Calculated properties

Mg2TaN3 [C2/c, No. 15] | r2SCAN | electron m* at 29° relative to the c axis 0.36 m0 | m_e* at 29° from the (100) plane normal 0.99 m0 | effective electron mass in the b direction 1.1 m0
Tb5Ni2In4 [Pbam, No. 55] | r2SCAN | C44 44.8 GPa | C55 52.8 GPa | C66 42.1 GPa
Ba3Lu4O9 [R32, No. 155] | r2SCAN shifted to the HSE06 gap | n(E ⊥ c) at 589 nm 1.98 | refractive index n_c at 589 nm 2.02
EuNi5 [P6/mmm, No. 191], 151Eu Mössbauer spectroscopy | r2SCAN | isomeric shift of Eu referred to EuF3 -2.6 mm/s | Eu quadrupole coupling constant 6.04 mm/s | electric field gradient V_zz at Eu 4.81 ×10²¹ V/m² | EFG asymmetry (Eu) 0.00
C7H4CdN4O3 [P2_1/c, No. 14] | HSE06 | calculated band gap 4.51 eV
Sc3PTe2 [C2/c, No. 15] | r2SCAN | calculated band gap 0.00 eV
Gd2RhAl3 [P63/mmc], 155Gd Mössbauer spectrum | r2SCAN | gadolinium isomer shift δ_IS (rel. to source in SmPd3 matrix) 0.27 mm/s | Gd quadrupole coupling constant 2.77 mm/s | electric field gradient V_zz at Gd 6.29 ×10²¹ V/m² | EFG asymmetry (Gd) 0.10
GdCdTiSbO7 [Imma, No. 74] | r2SCAN | electric field gradient V_zz at Ti -2.67 ×10²¹ V/m² | EFG asymmetry (Ti) 0.92 | Ti NQCC (absolute value) 15.9 MHz | highest nuclear quadrupole resonance frequency of titanium 3.10 MHz | electric field gradient V_zz at Sb 7.50 ×10²¹ V/m² | EFG asymmetry (Sb) 0.56
Sr2CoPdO6 [P-1, No. 2] | r2SCAN+U | shortest Co–O bond length 1.87 angstrom | shortest Pd–O bond length 1.98 angstrom | shortest Sr–O bond length 2.49 angstrom
Ca2BeN2 [I4/mmm, No. 139] | r2SCAN shifted to the HSE06 gap | calculated energy difference ΔE (absorption onset minus band gap) 0.97 eV | direct absorption edge (α = 10 μm⁻¹) 3.48 eV | direct contribution to the absorption coefficient at 589 nm 0.00 per μm | ideal solar cell efficiency for a 0.5 μm thick absorber with direct absorption only 3.4 %
Hf3CN2 [P-3m1, No. 164] | r2SCAN (remark: metallic, and in good metals electrons carry most of the heat) | electronic contribution to the thermal conductivity at room temperature (Wiedemann–Franz law) 52 W/m-K | K/μ 1.43 | longitudinal speed of sound 6.21 km/s | S-wave velocity V_S 3.74 km/s | Debye sound velocity v_D 4.13 km/s | characteristic Debye temperature Θ 539 K | lower limit of lattice thermal conductivity 1.5 W/m-K
Ca2PdZn4Ga3 [P-4m2] | r2SCAN | mean Bader effective charge Q_B of Ca 1.41 e | mean Bader effective charge Q_B of Pd -0.78 e | mean Bader effective charge Q_B of Zn -0.19 e | mean Bader effective charge Q_B of Ga -0.44 e
Tl2U3SbO12 [C2/m, No. 12] | r2SCAN+U | U 5f PDOS per atom integrated over occupied states 2.4 | occupied U 5f band center relative to the valence band maximum -2.41 eV | Sb 5s PDOS per atom integrated over occupied states 0.7 | occupied Sb 5s band center relative to the valence band maximum -8.83 eV | Sb 5p PDOS per atom integrated over occupied states 1.0 | occupied Sb 5p band center relative to the valence band maximum -5.29 eV
BaCoO3 [C2] | r2SCAN+U | net magnetization 0.061 T
Y6AlSe3S2 [C2/m, No. 12] | r2SCAN | sulfur 3p band centre (filled states only, Fermi level at zero) -5.46 eV
EuGaF6 [Fm-3m] | r2SCAN | net magnetization 0.50 T
PuClF [P-6m2, No. 187] | r2SCAN | shortest Pu–F bond length 2.45 angstrom | shortest Pu–Cl bond length 3.06 angstrom
Na3CeY3Se8 [R-3m, No. 166] | r2SCAN+rVV10 | average atomic basin volume of sodium from Bader analysis 9.6 Å^3 | average atomic basin volume of cerium from Bader analysis 19.2 Å^3 | average atomic basin volume of yttrium from Bader analysis 15.1 Å^3 | average atomic basin volume of selenium from Bader analysis 38.6 Å^3
Ti4Mn3Ga [P4/mmm] | r2SCAN | imaginary part of the interband dielectric function at 3 eV 24 | imaginary part of the interband dielectric function at 5 eV 9.2
NiPd6Ga2 [Fmmm, No. 69] | r2SCAN | Ga NQCC (absolute value) 8.11 MHz | highest nuclear quadrupole resonance frequency of gallium 4.53 MHz
Sc3CrMn8 [P1, No. 1] | r2SCAN | modulus of rigidity 53.0 GPa | E-modulus 124 GPa | ν 0.17 | ρ_calc 5.18 g/cm^3 | hydrostatic bulk modulus 62.0 GPa | universal elastic anisotropy (A_U) 0.14
Fr2Rb2CdSb2 [R-3m, No. 166] | r2SCAN+rVV10 | energy above the ground-state hull 10 meV atom⁻¹ | ρ_calc 4.36 g/cm^3 | SOC-corrected formation energy -0.516 eV per atom
RbCoSbF6 [P3, No. 143] | r2SCAN+U | atomic volume 17.1 Å3/atom
TiTaRh2 [P4/mmm, No. 123] | r2SCAN | spectral reflectance R(λ) at 450 nm 53 % | spectral reflectance R(λ) at 550 nm 55 % | spectral reflectance R(λ) at 633 nm 53 % | spectral reflectance R(λ) at 650 nm 52 %